Computed values

## Hf₂Zr₂N₃ (space group C2/m)
r2SCAN+rVV10 results
energy of formation: -1.8 eV per atom

## CaFeAsO₅ (space group P-1)
r2SCAN+U results
largest atomic moment: 3.75 μB
magnetisation: 0.00 T
lead of parallel spins over the best other order: -19.7 meV per magnetic atom